DFT results

| Crystal | Space group | System | Method | Remark | Result | measured |
|---|---|---|---|---|---|---|
| CsCl-type MgRh | Pm-3m | (110) surface, 11.0 Å film | DFT (PBE) | - | E$_{surf}$ 1.54 J/m^2 | - |
| InSn | P4/mmm | (110) surface, 7.0 Å film | r2SCAN meta-GGA | - | electron work function 4.10 eV | - |
| Co1 Cu1 Ni2 | Pmm2 | - | EAM (force field) | - | average volume per atom 11.2 Å³ per atom | - |
| scandium(III) selenide(010) slab | Pnma | 3.8 Å slab | DFT (PBE) | - | calculated lowest direct bandgap 2.174 eV | bulk Sc2Se3 (Fddd): band gap = 2.13 eV |
| Al3 Ir1(111) slab | Pm$\bar{3}$m | 8.9 Å slab | r2SCAN meta-GGA | - | calculated band gap E$_g$ 0.00 eV | - |
| Cd2 S1 Se1 | R3m | - | r2SCAN meta-GGA | - | a-axis lattice constant 4.248 Å; cell parameter along the c axis 41.68 Å | - |
| Si2 Ti1 Zr1 | Pmn2$_1$ | - | DFT-LDA | - | DOS near E$_F$ (about ±0.2 eV) 0.296 states/eV per atom | - |
| TaWS4 | Cm | sheet, 2 layers | optB86b-vdW | - | electron work function 6.03 eV | - |
| I4 S1 Sb4 Se3 | Pm | neutral selenium-on-iodine antisite (site 3 of 4), 24-atom supercell | vdW-DF-cx | doubtful: the moment doesn't fit the electron count, so bands are partly filled on this k-mesh | total magnetic moment per cell 0.802 μB; highest spin moment of any atom 0.236 μB | - |
| alpha-silicon nitride | P31c | aluminum substitutional on silicon (site 1 of 2), on 1 of 12 sublattice sites | DFT (PBEsol) | - | substitutional energy 1.82 eV | - |
| Br2 I2 Pb1 Sr1 | C2/m | free-standing 2D crystal, 1 monolayer | PBE+D3(BJ) | - | cleavage energy E$_{cl}$ 0.16 J/m^2 | - |
| As3 Ga4 N1 | P$\bar{4}$3m | - | PBE+D3 | doubtful | DOS near E$_F$ (about ±0.4 eV) 0.103 states/eV per atom | - |
| Hf2 N3 Nb1(001) slab | Immm | 4.7 Å slab | DFT (PBE) | - | electron work function 3.22 eV | - |
| Ge1 Si11 | P$\bar{4}$m2 | neutral missing silicon atom (site 3 of 6), 48-atom supercell | DFT (PBE) | - | avg. 1NN radial relaxation around the defect (+ outward, − inward) -0.114 Å; largest host-atom relaxation distance 0.141 Å | - |
| Zn6S5Se | P3m1 | neutral Zn vacancy (site 1 of 6), 36-atom cell | DFT (PBEsol) | - | avg. 1NN radial relaxation around the defect (+ outward, − inward) -0.068 Å; largest host-atom relaxation distance 0.105 Å | - |
| CoNi2RuSi8 | P4/mmm | - | DFT (PBEsol) | - | DOS near E$_F$ (about ±0.4 eV) 0.287 states/eV per atom | - |
| ε-tungsten semicarbide | - | neutral missing tungsten atom, W-rich case, periodic cell with 27 atoms | r2SCAN meta-GGA | - | formation energy 1.43 eV | - |
| C1 Ti1 W1 | P3m1 | hafnium substitutional on titanium, on 1 of 9 sublattice sites | PET-OMat-S (machine-learned potential) | - | substitutional energy 0.32 eV | - |
| Zr2NiAs2 | P63/mmc | Sc substituting for Zr, 8.33% Sc | DFT (PBEsol) | - | a-axis lattice constant 3.911 Å; cell parameter along the c axis 12.92 Å; average distance from the dopant site to its 9 nearest neighbors 2.803 Å; ΔV/V (per-atom volumes) 0.039 % | - |
| C14 Laves phase BaMg$_2$(10$\bar{1}$0) slab | - | 17.0 Å slab | r2SCAN meta-GGA | - | DOS near E$_F$ (about ±0.2 eV) 0.856 states/eV per atom | - |
| Hf4 S16 Ti3 Zr1 | P$\bar{3}$m1 | neutral lithium interstitial, 24-atom supercell | HSE06 hybrid DFT | - | calculated largest E$_g$ near the Fermi energy 0.954 eV; calculated energy of the lowest unoccupied state relative to the highest occupied state 0.000 eV | - |
| Mo4 S1 Se7 | P3m1 | chlorine substitutional on selenium (site 7 of 7), on 1 of 21 sublattice sites | DFT-LDA | doubtful: it includes the strain energy of another functional's geometry | substitutional energy 0.42 eV | - |
| NbWMo2S8 | P1 | As substituting for S (site 5 of 8), 1 in 24 | r²SCAN+D3(BJ) | doubtful | DOS near E$_F$ (about ±0.4 eV) 0.286 states/eV per atom | - |
| Cl2 Hf1 N2 Zr1 | - | free-standing 2D crystal | DFT (PBEsol) | - | VBM depth below vacuum 6.62 eV | - |
| MnP-type zirconium monotelluride(001) slab | Pnma | 7.0 Å slab | DFT-LDA | - | electron work function 4.04 eV | - |
| HfTi2VO8 | Pm | - | HSE06 hybrid DFT | - | calculated energy of the lowest unoccupied state relative to the highest occupied state 2.741 eV; highest spin moment of any atom 0.970 μB | - |
| Ge1 Se8 Sn3 | P$\bar{3}$m1 | free-standing 2D crystal, 1 monolayer | DFT-LDA | - | calculated band gap E$_g$ 0.35 eV | - |
| Hf2 S1 Se3 | P3m1 | neutral sulfur self-interstitial, referenced to the elemental phases, 24 atoms per supercell, biaxial ε$_∥$ = -2% in (0001) | PBE+D3(BJ) | doubtful | formation energy 1.36 eV | - |
| Ag3 Mg1(100) slab | I4/mmm | 6.1 Å slab | revPBE+D3(BJ) | - | DOS near E$_F$ (about ±0.2 eV) 0.320 states/eV per atom | - |
| ScGaO3 | C2/m | (001) surface, 11.7 Å film | DFT-LDA | - | VBM depth below vacuum 6.97 eV | - |
| Ge1 Si1 Ti1(100) slab | Fdd2 | 4.9 Å slab | r2SCAN meta-GGA | - | E$_{surf}$ 1.14 J/m^2 | - |
| As4 Hf5 Mn1 | C2/m | - | DFT (PBEsol) | - | density 11.47 g/cm3; mean nearest-neighbour distance 2.653 Å; a-axis lattice constant 13.30 Å; b-axis length 3.676 Å; cell parameter along the c axis 9.624 Å; angle β between the conventional lattice vectors a and c 129.9 ° | - |